Calculated properties

Q: What does GGA-PBEsol give for an adatom of niobium on the C40 NbSi2(10-11) surface whose outermost layer is silicon (top atoms shifted to the lowest form found in the cut's own cell) (remark: the same calculation in r2SCAN missed its lab check on pure metals' adatoms; its lowest form is Nb on Si's site plus Si adatom; a lower path may exist; this form of the face wouldn't be stable in equilibrium)?
A: The E_TS − E(lowest metastable state) on the migration path across [010] is 1.69 eV.

Task: estimate the RPBE result for atomic Ca adsorbed on the Ca/Si-terminated surface of (11-20)-oriented R-3m CaSi2 (top atoms shifted to the lowest form found in the cut's own cell) (remark: the same calculation in r2SCAN missed its lab check on pure metals' adatoms; its lowest form is Si vacancy plus Si adatom plus Ca adatom; a lower path may exist; may include the magnetism of the slab's underside; uses lower magnetic states in which it wasn't relaxed; this form of the face wouldn't be stable in equilibrium).
Answer: E_TS − E(lowest metastable state) on the migration path across [1-10] 1.02 eV and relative saddle energy (path ⊥ [1-10], unreconstructed defect taken as zero) 1.12 eV

Task: estimate the GGA-PBEsol result for an Al vacancy in orthorhombic Cu3Al intermetallic (Pmmn, #59) (with the a axis shorter than b) (remark: the same calculation in r2SCAN missed its lab check on diffusion in compounds; its lowest form is Cu vacancy plus Cu on Al's site).
Answer: migration energy along b, referenced to the lowest-energy metastable state on the migration path 1.11 eV, E_sp − E_unrec (∥ b), saddle point minus unreconstructed defect 0.92 eV, c-axis migration barrier 4.53 eV, activation enthalpy for diffusion parallel to c, ΔH_f + ΔH_m, at stoichiometry and 300 °C 5.93 eV and migration barrier along the c axis relative to the lowest metastable state on the path 4.28 eV